crystal  space group  case  theory  result
SnGe3Si2N8  #12  -  DFT-r2SCAN  lattice constant a 9.998 Å; lattice constant b 5.774 Å; lattice constant c 5.838 Å
CdPb5S3Se3  #25  -  DFT-r2SCAN  lattice constant a 4.221 Å; lattice constant b 6.024 Å; lattice constant c 12.71 Å
RuMo7N8  #156  C_N defect (site 4 of 4), site fraction 1/16  DFT-r2SCAN  lattice constant a 5.740 Å; lattice constant c 5.637 Å; mean distance from the doped site to its 6 nearest neighbours 2.162 Å; change in volume per atom 0.206 %
Bi2InSe4  #55  -  DFT-PBEsol  lattice constant a 7.240 Å; lattice constant b 11.51 Å; lattice constant c 4.461 Å; density 7.584 g/cm³; mean distance to the nearest neighbour 2.813 Å; mean distance from In to its 6 nearest neighbours 2.803 Å
In2ZnPt9  #123  Ga_In defect, site fraction 1/4  DFT-r2SCAN  lattice constant a 3.966 Å; lattice constant c 11.83 Å; mean distance from the doped site to its 12 nearest neighbours 2.787 Å; change in volume per atom -1.288 %
Nb3S4  P63/m  Br substituting for S (6-fold site), 12.5% Br  DFT-r2SCAN  lattice constant a 9.882 Å; lattice constant c 3.387 Å; mean distance from the doped site to its 6 nearest neighbours 2.795 Å; change in volume per atom 4.998 %
GeSi11  #157  Al_Si defect (site 5 of 5), site fraction 1/66  DFT-r2SCAN  lattice constant a 6.663 Å; lattice constant c 6.373 Å; mean distance from the doped site to its 4 nearest neighbours 2.428 Å; change in volume per atom 0.295 %
Al7MgSr2  #115  -  DFT-r2SCAN  lattice constant a 4.455 Å; lattice constant c 11.49 Å
Mn3SnGe2  P6/mmm  -  DFT-r2SCAN  lattice constant a 5.278 Å; lattice constant c 4.018 Å
ZnAg2F5  #9  -  DFT-PBEsol  lattice constant a 11.82 Å; lattice constant b 5.459 Å; lattice constant c 7.493 Å
Sr2AuZn4Al3  P-4m2  -  DFT-r2SCAN  lattice constant a 4.401 Å; lattice constant c 10.74 Å
anti-ThCr2Si2-type BiLa2O2  -  Fe_Bi defect, x_Fe = 20%  DFT-r2SCAN  lattice constant a 4.093 Å; lattice constant c 13.96 Å; mean distance from the doped site to its 20 nearest neighbours 3.878 Å; change in volume per atom -1.250 %
AlGa2BP4  #156  Si_P defect (next to 1 Al and 3 Ga), site fraction 1/16  DFT-r2SCAN  lattice constant a 3.684 Å; lattice constant c 12.43 Å; mean distance from the doped site to its 4 nearest neighbours 2.352 Å; change in volume per atom 0.303 %
AlPtCaBa  #160  Au_Pt defect, x_Au = 25%  DFT-r2SCAN  lattice constant a 4.410 Å; lattice constant c 24.47 Å; mean distance from the doped site to its 3 nearest neighbours 2.624 Å; change in volume per atom 1.739 %
ZnCaSbH  #166  Te_Sb defect, site fraction 1/8  DFT-r2SCAN  lattice constant a 4.343 Å; lattice constant c 30.78 Å; mean distance from the doped site to its 3 nearest neighbours 2.796 Å; change in volume per atom -0.021 %
W2S3Se  P3m1  Cl substituting for Se, 1 in 4  r2SCAN+D3(BJ)  lattice constant a 3.182 Å; lattice constant c 12.61 Å; mean distance from the doped site to its 3 nearest neighbours 2.518 Å; change in volume per atom -0.724 %
Sc2InGaN4  R3m  Sn substituting for In, 1 in 4  DFT-r2SCAN  lattice constant a 3.167 Å; lattice constant c 30.84 Å; mean distance from the doped site to its 6 nearest neighbours 2.225 Å; change in volume per atom -0.245 %
Pb2In2KCs  #99  -  DFT-r2SCAN  lattice constant a 4.985 Å; lattice constant c 9.300 Å
Ruddlesden-Popper TiSr2O4  -  Br_O defect (next to 1 Ti), site fraction 1/20  DFT-r2SCAN  lattice constant a 3.922 Å; lattice constant c 12.91 Å; mean distance from the doped site to its nearest neighbour 2.688 Å; change in volume per atom 4.370 %
ZnPt2Si2  #12  Ge_Si defect, x_Ge = 12.5%  DFT-r2SCAN  lattice constant a 5.506 Å; lattice constant b 6.855 Å; lattice constant c 4.516 Å; mean distance from the doped site to its 7 nearest neighbours 2.596 Å; change in volume per atom 0.948 %
AlNiRh2  #225  Cu_Ni defect, site fraction 1/8  DFT-PBEsol  lattice constant a 5.883 Å; mean distance from the doped site to its 8 nearest neighbours 2.570 Å; change in volume per atom 0.102 %
Al3Ga3N4P2  #115  C_P defect, site fraction 1/8  DFT-r2SCAN  lattice constant a 3.361 Å; lattice constant c 14.04 Å; mean distance from the doped site to its 4 nearest neighbours 1.942 Å; change in volume per atom -2.320 %
Zn7S5Te2  #1  Sb_S defect (site 3 of 5), site fraction 1/10  DFT-r2SCAN  lattice constant a 3.943 Å; lattice constant b 8.981 Å; lattice constant c 9.815 Å; mean distance from the doped site to its 4 nearest neighbours 2.542 Å; change in volume per atom 2.614 %
In2STe2  #44  -  DFT-HSE06  lattice constant a 4.396 Å; lattice constant b 12.75 Å; lattice constant c 6.137 Å; density 4.992 g/cm³; mean distance to the nearest neighbour 2.575 Å; shortest distance between two atoms 2.414 Å
Ga2InLa4  #166  -  DFT-r2SCAN  lattice constant a 5.334 Å; lattice constant c 25.99 Å; density 6.301 g/cm³; mean distance to the nearest neighbour 3.163 Å; shortest distance between two atoms 3.105 Å
Zn6HgS5Se2  #8  As_S defect (site 1 of 5), site fraction 1/15  DFT-r2SCAN  lattice constant a 6.746 Å; lattice constant b 3.895 Å; lattice constant c 22.86 Å; mean distance from the doped site to its 4 nearest neighbours 2.384 Å; change in volume per atom 0.492 %
TiAu3NaTe4  #215  -  DFT-r2SCAN  lattice constant a 6.484 Å
LiLuPtGe  F-43m  -  DFT-HSE06  lattice constant a 6.420 Å; density 11.29 g/cm³; mean distance to the nearest neighbour 2.780 Å; mean distance from Lu to its 8 nearest neighbours 2.780 Å
YSiO  #166  As_Si defect, site fraction 1/14  DFT-r2SCAN  lattice constant a 3.775 Å; lattice constant c 25.12 Å; mean distance from the doped site to its 3 nearest neighbours 2.453 Å; change in volume per atom 0.085 %
Cr3Si-type AlMo3  -  In_Al defect, site fraction 1/8  DFT-r2SCAN  lattice constant a 4.965 Å; mean distance from the doped site to its 12 nearest neighbours 2.824 Å; change in volume per atom 1.173 %
Ga5InP2As4  #25  -  DFT-r2SCAN  lattice constant a 4.000 Å; lattice constant b 4.000 Å; lattice constant c 17.07 Å
Cu3Ni2Ba  #63  Mn_Ni defect, site fraction 1/8  DFT-r2SCAN  lattice constant a 10.23 Å; lattice constant b 8.068 Å; lattice constant c 4.890 Å; mean distance from the doped site to its 8 nearest neighbours 2.507 Å; change in volume per atom 2.123 %